| formula | symmetry | system | theory | remark | substitution energy [eV] |
|---|---|---|---|---|---|
| LiScS2 | R-3m | Sb substituting for S, 1 in 14 | DFT-PBEsol | doubtful: it includes the strain energy of another functional's geometry | 4.01 |
| rhombohedral Al2NP | R3m, No. 160 | Ge substituting for Al (4-fold site), 1/14 substitution | DFT (LDA) | doubtful: it includes the strain energy of another functional's geometry | 1.46 |
| tetragonal PdPt6Li | P4/mmm, No. 123 | Cd substituting for Li, 1/4 substitution | DFT-PBE | doubtful | 1.08 |
| hexagonal Mg7Li | P-6m2, No. 187 | Cu substituting for Mg (site 3 of 3), (0001)-oriented, in-plane biaxial strain of +0.5%, 1 of 21 sites doped | DFT-PBEsol | - | 0.40 |
| tetragonal tungsten monophosphide | I41md, No. 109 | S substituting for P, 1/18 substitution | SevenNet-0 (machine-learned potential) | - | 0.28 |
| low cristobalite (silicon dioxide) | - | Ge substituting for Si, 1/8 substitution | WC | doubtful: it includes the strain energy of another functional's geometry | 3.75 |
| orthorhombic SrB4S7 | Pmn21, No. 31 | K substituting for Sr, 1/4 substitution | DFT-PBEsol | - | 3.10 |
| trigonal TiSiC2 | P3m1, No. 156 | vanadium substituting for Ti (site 2 of 3), 1/12 substitution | DFT-PBE | doubtful: it includes the strain energy of another functional's geometry | 0.77 |